Formula & Symmetry & Case & Functional & Remark & Result \\
\hline
tetragonal yttrium oxyfluoride & P4/nmm, No. 129 & holes & r²SCAN with spin–orbit coupling & - & Seebeck coefficient S at T = 900 K and doping concentration 1e+18 cm⁻³ 871 μV K⁻¹; Seebeck coefficient S at T = 900 K and doping concentration 1e+19 cm⁻³ 672 μV K⁻¹; Seebeck coefficient S at T = 900 K and doping concentration 1e+20 cm⁻³ 474 μV K⁻¹; Seebeck coefficient S at T = 900 K and doping concentration 1e+21 cm⁻³ 275 μV K⁻¹ \\
GeAsSe & Pnna & holes & HSE06 with spin–orbit coupling & - & Seebeck coefficient S at T = 900 K and doping concentration 1e+18 cm⁻³ 773 μV K⁻¹; Seebeck coefficient S at T = 900 K and doping concentration 1e+19 cm⁻³ 575 μV K⁻¹; Seebeck coefficient S at T = 900 K and doping concentration 1e+20 cm⁻³ 376 μV K⁻¹; Seebeck coefficient S at T = 900 K and doping concentration 1e+21 cm⁻³ 178 μV K⁻¹ \\
Er2MgGe2 & P4/mbm, No. 127 & electrons & DFT-HSE06 & - & Seebeck coefficient S at T = 900 K and doping concentration 1e+18 cm⁻³ 3 μV K⁻¹; Seebeck coefficient S at T = 900 K and doping concentration 1e+19 cm⁻³ 3 μV K⁻¹; Seebeck coefficient S at T = 900 K and doping concentration 1e+20 cm⁻³ 4 μV K⁻¹; Seebeck coefficient S at T = 900 K and doping concentration 1e+21 cm⁻³ 5 μV K⁻¹ \\
Mg2TiRh5B2 & P4/mbm, No. 127 & holes & HSE06 with spin–orbit coupling & - & Seebeck coefficient S at T = 900 K and doping concentration 1e+18 cm⁻³ 7 μV K⁻¹; Seebeck coefficient S at T = 900 K and doping concentration 1e+19 cm⁻³ 7 μV K⁻¹; Seebeck coefficient S at T = 900 K and doping concentration 1e+20 cm⁻³ 6 μV K⁻¹; Seebeck coefficient S at T = 900 K and doping concentration 1e+21 cm⁻³ 4 μV K⁻¹ \\
Mg2TeO5 & C2/c & holes & HSE06 with spin–orbit coupling & - & Seebeck coefficient S at T = 900 K and doping concentration 1e+18 cm⁻³ 828 μV K⁻¹; Seebeck coefficient S at T = 900 K and doping concentration 1e+19 cm⁻³ 630 μV K⁻¹; Seebeck coefficient S at T = 900 K and doping concentration 1e+20 cm⁻³ 431 μV K⁻¹; Seebeck coefficient S at T = 900 K and doping concentration 1e+21 cm⁻³ 236 μV K⁻¹ \\
orthorhombic perovskite potassium calcium fluoride & - & holes & r²SCAN with spin–orbit coupling & The holes are so heavy that they may hop rather than move in bands, which the calculation assumes & Seebeck coefficient S at T = 900 K and doping concentration 1e+18 cm⁻³ 979 μV K⁻¹; Seebeck coefficient S at T = 900 K and doping concentration 1e+19 cm⁻³ 781 μV K⁻¹; Seebeck coefficient S at T = 900 K and doping concentration 1e+20 cm⁻³ 582 μV K⁻¹; Seebeck coefficient S at T = 900 K and doping concentration 1e+21 cm⁻³ 384 μV K⁻¹ \\
BiScO4 & P2/c, No. 13 & holes & HSE06 with spin–orbit coupling & - & Seebeck coefficient S at T = 900 K and doping concentration 1e+18 cm⁻³ 865 μV K⁻¹; Seebeck coefficient S at T = 900 K and doping concentration 1e+19 cm⁻³ 666 μV K⁻¹; Seebeck coefficient S at T = 900 K and doping concentration 1e+20 cm⁻³ 468 μV K⁻¹; Seebeck coefficient S at T = 900 K and doping concentration 1e+21 cm⁻³ 272 μV K⁻¹ \\
LaBiO3 & R-3, No. 148 & holes & r²SCAN with spin–orbit coupling & - & Seebeck coefficient S at T = 900 K and doping concentration 1e+18 cm⁻³ 791 μV K⁻¹; Seebeck coefficient S at T = 900 K and doping concentration 1e+19 cm⁻³ 593 μV K⁻¹; Seebeck coefficient S at T = 900 K and doping concentration 1e+20 cm⁻³ 395 μV K⁻¹; Seebeck coefficient S at T = 900 K and doping concentration 1e+21 cm⁻³ 200 μV K⁻¹ \\
orthorhombic dysprosium aluminate & - & electrons & r²SCAN with spin–orbit coupling & - & Seebeck coefficient S at T = 900 K and doping concentration 1e+18 cm⁻³ -744 μV K⁻¹; Seebeck coefficient S at T = 900 K and doping concentration 1e+19 cm⁻³ -546 μV K⁻¹; Seebeck coefficient S at T = 900 K and doping concentration 1e+20 cm⁻³ -349 μV K⁻¹; Seebeck coefficient S at T = 900 K and doping concentration 1e+21 cm⁻³ -167 μV K⁻¹ \\
ZnIn2SeS3 & P1 & electrons & r²SCAN with spin–orbit coupling & - & Seebeck coefficient S at T = 900 K and doping concentration 1e+18 cm⁻³ -438 μV K⁻¹; Seebeck coefficient S at T = 900 K and doping concentration 1e+19 cm⁻³ -246 μV K⁻¹; Seebeck coefficient S at T = 900 K and doping concentration 1e+20 cm⁻³ -94 μV K⁻¹ \\
CdZnSi2As4 & I-4, No. 82 & holes & r²SCAN with spin–orbit coupling & - & Seebeck coefficient S at T = 900 K and doping concentration 1e+18 cm⁻³ 671 μV K⁻¹; Seebeck coefficient S at T = 900 K and doping concentration 1e+19 cm⁻³ 475 μV K⁻¹; Seebeck coefficient S at T = 900 K and doping concentration 1e+20 cm⁻³ 287 μV K⁻¹; Seebeck coefficient S at T = 900 K and doping concentration 1e+21 cm⁻³ 135 μV K⁻¹ \\
chalcopyrite CuAlS2 & I-42d & electrons & HSE06 with spin–orbit coupling & - & Seebeck coefficient S at T = 900 K and doping concentration 1e+18 cm⁻³ -625 μV K⁻¹; Seebeck coefficient S at T = 900 K and doping concentration 1e+19 cm⁻³ -428 μV K⁻¹; Seebeck coefficient S at T = 900 K and doping concentration 1e+20 cm⁻³ -242 μV K⁻¹; Seebeck coefficient S at T = 900 K and doping concentration 1e+21 cm⁻³ -95 μV K⁻¹ \\